DFT results

Calculations on dissociative attachment (e + FeH → Fe⁻ + H, gas phase) with B2GP-PLYP-D3(BJ)//ωB97X-D3(BJ) (remark: not checked against measurements; spin-contaminated) yield a thermochemical reaction threshold ΔE(0 K) of 1.45 eV.
Calculations on the reaction AlCpI* → Al(Cp)* + I* on Al/Ni-terminated NiAl(110) with harmonic transition-state theory on RPBE//rev-vdW-DF2 (remark: no saddle was found on the path) yield a log₁₀ of the forward rate constant k_f (s⁻¹) at 200 °C of 13.0, a log₁₀ of the forward rate constant k_f (s⁻¹) at 300 °C of 13.0, a log₁₀ of the forward rate constant k_f (s⁻¹) at 400 °C of 13.1 and a log10(k_rev/s⁻¹) at 300 °C, per site at unit coverages of 7.9.
With hybrid DFT (HSE06), we obtain for Ca-substituted wurtzite Al0.75Sc0.25N, 18.8% on cation sites, with 6.25% of N sites vacant to compensate (zero external stress, random alloy modelled by one Al27Sc12Ca9N45 SQS) (remark: the same calculation in r2SCAN+rVV10 missed its lab check) a high-frequency dielectric constant perpendicular to the c axis of 4.82 and an ε_zz^∞ (z ∥ c) of 5.22.
With r²SCAN ΔSCF on r²SCAN+rVV10 geometries, we obtain for a surface Si atom (bonded to 3 Si, and to O of the adsorbate; level with the adsorbate-free surface's top heavy atom) beside reacted acetic acid (turned into C2H5O2 (with H from the slab, on Si)) on Si(110), with one H on each top Si atom (coverage 0.80 per nm²) (remark: other products may be lower) a Si 2p3/2 binding energy (referenced to the vacuum level of the adsorbate-free surface, calibrated to one measured line) of 104.69 eV, a Si 2p3/2 relative binding energy (substrate line set to zero) of 0.80 eV, a Si 2p3/2 CLS in the initial-state approximation, relative to the substrate peak of 0.39 eV and a Si 2p3/2 final-state shift vs. the substrate line of 0.41 eV.
Calculations on molybdenum diarsenide [C2/m] (r2SCAN-relaxed structure, b < c < a) with hybrid DFT (HSE06) yield a Fermi velocity averaged over the Fermi surface of 4.72 ×10⁵ m/s.
With DFT (r2SCAN), we obtain for the C_O-Ga_Al associate in α-alumina [R-3c] (charge -1, C1 symmetry, atom: the defect's C, with 1 Ga and 3 Al as neighbours) an ω_E (stiffest axis, all other atoms clamped) of 914 cm^-1, an Einstein wavenumber along the intermediate principal axis (all other atoms fixed) of 790 cm^-1 and a lowest principal Einstein frequency of the atom with the rest of the lattice held fixed of 543 cm^-1.
With transition-state theory on optB88-vdW//r²SCAN+rVV10, we obtain for the reaction O-H* + MoF6 → O-MoF5* + HF at a full inhibitor layer of acetylacetone (enol) (bound by Hacac → C5H7O2* + H*; 0.7 per nm²) on amorphous SiO2 with 4.1 OH/nm² (1.45 nm² supercell, gas pressure 10 Pa) (remark: not checked against measurements; one patch of a glass that a learned potential made; the slab has a lower form; with estimated vibrations) a base-10 logarithm of the per-site net rate in s⁻¹ at 250 °C, assuming no competing reactions of -0.6, a base-10 logarithm of the per-site net rate in s⁻¹ at 400 °C, assuming no competing reactions of -0.3 and a base-10 logarithm of the per-site net rate in s⁻¹ at 550 °C, assuming no competing reactions of 0.0.
Calculations on Zr2Al4C5 [R-3m] (geometry optimized at the r²SCAN level) with r²SCAN + spin-orbit coupling + Boltzmann transport with a constant relaxation time (remark: the same calculation in r2SCAN missed its lab check on Hall coefficients for a constant mean free path; so anisotropic that a polycrystal's value can lie far from the mean) yield a low-field Hall coefficient R_0 for H ∥ a at T = 295 K of 8.71 ×10⁻¹⁰ m³/C, a low-field ordinary R_H (295 K, H ∥ c) of -8.90 ×10⁻¹⁰ m³/C and a 295 K ordinary Hall coeff. (low field, avg. over directions, − for electrons, + for holes) of 2.84 ×10⁻¹⁰ m³/C.
With rev-vdW-DF2, we obtain for cleavage of iodine from surface-bound SiI4, with SiI3 and I both staying adsorbed, on CoSi2(111) terminated by silicon (remark: not checked against measurements) an energy of reaction with all species adsorbed separately of -1.52 eV.
With CCSD(T)//PBE0-D3(BJ), we obtain for the gas-phase reaction S(OMe)2 → S(OMe) + OMe (remark: not checked against measurements) a bond dissociation enthalpy at 298 K of 268.0 kJ/mol.
With r²SCAN+rVV10, we obtain for CO adsorbed on fluorinated rutile SnO2(110), with 4.7 terminal F and 4.7 bridging F per nm² (coverage 0.78 per nm², intact) a slab deformation energy of 0.01 eV, an energy cost of distorting the adsorbate from its free geometry to its adsorbed geometry of 0.00 eV, an E_int between the deformed adsorbate and surface of -0.23 eV, a nonlocal dispersion contribution to the adsorption energy of -0.10 eV, a ΔZPE of adsorption of 0.03 eV and a maximum adsorbate vibrational wavenumber (harmonic approximation) of 2214 cm^-1.
Calculations on titanium phosphide [P6_3/mmc] (geometry optimized at the r²SCAN level) with PBEsol + Boltzmann transport with a constant mean free path (remark: the same calculation in r2SCAN missed its lab check; the mean Hall coefficient's sign depends on the scattering that is assumed) yield a low-field Hall coefficient R_0 for H ∥ a at T = 295 K of 0.301 ×10⁻¹⁰ m³/C, a low-field ordinary R_H (295 K, H ∥ c) of -4.31 ×10⁻¹⁰ m³/C and a 295 K ordinary Hall coeff. (low field, avg. over directions, − for electrons, + for holes) of -1.24 ×10⁻¹⁰ m³/C.
With harmonic transition-state theory on optB88-vdW//rev-vdW-DF2, we obtain for the dissociation of SiI2N(C(CH3)(NCH3))(CH3)* into SiIN(C(CH3)(NCH3))(CH3)* and I* on Co/Si-terminated CoSi(100) (remark: the same calculation in rev-vdW-DF2 missed its lab check on barriers; an adsorbate has partly split; close to its periodic image, so may depend on the cell's size; the saddle has no imaginary mode on a rigid slab) a log10(k_rev/s⁻¹) at 300 °C, per site at unit coverages of 9.2.
Calculations on the triply charged cation [Fe(H2O)6]³⁺ in water (octahedral sextet, five unpaired electrons) with ωB97M-V/SMD//B3LYP-D4 with no outer waters yield an IAO charge on Fe of 2.03 e, a mean q_IAO per H₂O ligand of 0.16 e, a charge of the most positive hydrogen atom in the intrinsic atomic orbital basis of 0.460 e and an unpaired spin population on the Fe atom of 4.42.
With DFT (r2SCAN), we obtain for oxygen vacancy near the a-La2O3/a-SiO2 interface (0.5 Å into the amorphous La2O3 from interface 1, total charge +2, reaction: H in the O vacancy + H on a nearby anion → the vacancy + H2) (remark: one path at one site in one model; the end is hardly a minimum; more than one step, with one saddle converged; not checked against measurements) an activation energy of the reverse reaction of 0.03 eV.
Calculations on a single Rh atom adsorbed on Cu(100) (unreacted with the surface) with RPBE (remark: the same calculation in r2SCAN+rVV10 missed its lab check) yield an adatom adsorption energy vs. free atom, sign chosen so that positive means bound of 3.55 eV.
With DFT (r2SCAN), we obtain for ZrO2:Ce (Pca2₁, Ce on 12.5% of cation sites) ((111) layer strained biaxially by -2%, random alloy modelled by a single Zr28Ce4O64 SQS, no domain walls, long axis as 1 and polarization direction as 3, fluorite taken as the nonpolar reference) (remark: not checked against measurements) a 33 component of the piezoelectric stress tensor e of -2.05 C m⁻², a 31 component of the piezoelectric stress tensor e of -1.26 C m⁻², a 32 component of the piezoelectric stress tensor e of -1.93 C m⁻², a 15 component of the piezoelectric stress tensor e of -0.09 C m⁻² and a 24 component of the piezoelectric stress tensor e of 0.86 C m⁻².
With r²SCAN+rVV10, we obtain for the reaction O-H* + RuO4 → O* and (RuO4·H)* on Ru(0001) surface covered by disordered RuO2 with 3.8 OH/nm² (Ru native-oxide model) (1.57 nm² surface unit cell) (remark: one patch of a glass that a learned potential made; other bonds change too) a H–O bond length of the newly formed bond in the product of 1.00 Å.
With a collision-limit estimate on CCSD(T)//PBE0-D3(BJ), we obtain for the gas-phase reaction GaH3(C2H4) → GaH3 + C2H4 (remark: not checked against measurements; a ligand is only loosely held) an upper-bound log10 k(p→∞) at 200 °C, with k in s⁻¹ of 12.3 and an upper-bound log10 k(p→∞) at 300 °C, with k in s⁻¹ of 13.0.
Calculations on the dissociation of adsorbed CH3CHCHCH2 into adsorbed CH2CHCHCH2 and H on Mo(110) with harmonic transition-state theory on RPBE//rev-vdW-DF2 yield a log₁₀ of the forward rate constant k_f (s⁻¹) at 200 °C of 10.6, a log₁₀ of the forward rate constant k_f (s⁻¹) at 300 °C of 11.0, a log₁₀ of the forward rate constant k_f (s⁻¹) at 400 °C of 11.4 and a log10(k_rev/s⁻¹) at 300 °C, per site at unit coverages of 6.6.
Calculations on Heusler ScNi2In (geometry optimized at the r²SCAN level) with DFT (PBEsol) yield a Fermi velocity averaged over the Fermi surface of 5.20 ×10⁵ m/s.
With HSE06 on r²SCAN geometries, we obtain for an O atom (bonded to 1 In, 1 Ga and 1 Zn; to 2 In, 1 Ga and 1 Zn without the defect; 2.99 Å from the defect) at interstitial H (charge -1; as a hydroxyl; nearest metals Zn at 2.4 Å, Zn at 2.5 Å, Zn at 2.6 Å, In at 3.3 Å and Ga at 3.4 Å) in low-density amorphous InGaZnO4 (5.53 g/cm³) (remark: such values missed their lab check; a learned potential made the glass; it may ionize in a larger cell; metals trap two of the electrons, and in HSE06 such forms are almost never as stable as charge +1; includes a lasting rearrangement of the glass) an oxygen-17 quadrupolar coupling C_Q of 2.63 MHz.
With RPBE, we obtain for HCHO on clean Rh(111) (coverage 1.01 × 10¹⁴ cm⁻², molecular state) (remark: the same calculation in r2SCAN+rVV10 missed its lab check) an adsorption energy (negative if bound) of -0.39 eV.
Calculations on the gas-phase reaction Ga(EtCp) → Ga + EtCp with a collision-limit estimate on CCSD(T)//PBE0-D3(BJ) (remark: not checked against measurements) yield an upper-bound log10 k(p→∞) at 200 °C, with k in s⁻¹ of -21.3, an upper-bound log10 k(p→∞) at 300 °C, with k in s⁻¹ of -14.6 and an upper-bound log10 k(p→∞) at 400 °C, with k in s⁻¹ of -9.9.
With hybrid DFT (HSE06), we obtain for the Ce_Si defect in zinc-blende Ge0.5Si0.5 (remark: not checked against measurements) a highest stable charge state of 1 e and a lowest stable charge state of -1 e.
Calculations on (Ca, Hf)-codoped w-Al0.67Sc0.33N with Ca on 8.33% and Hf on 8.33% of cation sites (zero external stress, random alloy modelled by one Al24Sc16Hf4Ca4N48 SQS) with DFT (LDA) (remark: the same calculation in r2SCAN+rVV10 missed its lab check) yield a high-frequency dielectric constant perpendicular to the c axis of 5.84 and an ε_zz^∞ (z ∥ c) of 6.29.
Calculations on the reaction Ru(EtCp)2 → C14H17Ru* + H* (by C-H scission; Ru(EtCp)2 = bis(ethylcyclopentadienyl)ruthenium) at a full inhibitor layer of 1,2,4-triazole (bound by triazole → C2H3N3*; 3.8 per nm²) on bare Ru(0001) surface (1.57 nm² supercell, gas pressure 10 Pa) with transition-state theory on optB88-vdW//r²SCAN+rVV10 (remark: not checked against measurements; an unconfirmed saddle; the inhibitors move aside, over an unknown barrier; with estimated vibrations) yield an Arrhenius activation energy of the surface reaction starting from the adsorbed state at 250 °C of 0.84 eV, a base-10 logarithm of the unimolecular rate constant from the adsorbed state in s⁻¹ at 250 °C of 4.7, a log10 of the back-reaction rate constant in s⁻¹ at 250 °C of 9.9 and a log10 of the reaction probability per surface collision at 250 °C of -5.4.
Calculations on a Ga atom (bonded to 3 C, and to N of the surface) of intact adsorbed GaEt3 on (0001) face of beta-Si3N4 bearing 6.0 NH2 and 6.0 NH species per square nanometre (0.67 nm⁻² coverage) with r²SCAN on r²SCAN+rVV10 geometries yield a ground-state Bader charge of Ga of 1.29 e, a final-state partial charge on Ga from Bader analysis, including the charge of the core hole of 1.54 e and a Bader electrons gained by the adsorbate upon core-hole creation (overestimates the charge transfer) of 0.15.
Calculations on the C_In defect in cubic indium arsenide [F-43m] (q = +1, defect density 1×10²⁰ cm⁻³, without phonon-carrier scattering) with HSE06 (partly with r²SCAN force constants) + T-matrix and Boltzmann transport (remark: the same calculation in r2SCAN missed its lab check on dopants that give free carriers; from a small supercell, whose images affect the defect strongly) yield a LTC at room temperature with the defect modelled solely by its mass difference ΔM of 21.2 W/(m·K).
With r²SCAN+rVV10, we obtain for t-ZrO2:Ba (P42/nmc) with 3.12% Ba on the cation sublattice and 1.56% charge-compensating V_O on the O sublattice (in-plane lattice fixed to the polar phase's (001) plane at -1% biaxial strain, most stable orientation of this phase, one Zr31BaO63 special quasirandom structure) an average QTAIM atomic charge of Ba of 1.53 e, an average QTAIM atomic charge of Zr of 2.69 e and an average QTAIM atomic charge of O of -1.35 e.
Calculations on the reaction SbH3(g) → SbH2* + H* (dissociative adsorption) at two bonded surface atoms (bare Ge and bare Ge) on otherwise H-covered Ge(110) (1.36 nm² cell) with r²SCAN+rVV10 (remark: not checked against measurements) yield an E_ads before reaction (negative = bound) of -0.70 eV and a ΔE_rxn from the separated reactants to the product of -2.08 eV.
Calculations on an O vacancy (charge +1; the missing O was bonded to 2 In, 1 Ga and 1 Zn; nearest metals In at 1.9 Å, Zn at 2.2 Å, Ga at 2.3 Å, In at 2.8 Å and Zn at 3.7 Å) in amorphous In-Ga-Zn oxide (In:Ga:Zn = 2:1:3) with DFT (r2SCAN) (remark: not checked against measurements; a learned potential made the glass; this form is never the stable one in HSE06) yield a second-moment width √M_2 of the full In, Ga and H ESR hyperfine envelope of 265.7 mT, a square root of the second central moment of the full EPR spectrum due to In, Ga and H hyperfine interactions without the nucleus contributing most of 19.0 mT and a normalized participation ratio of the spin density (~160-atom cell) of 0.060.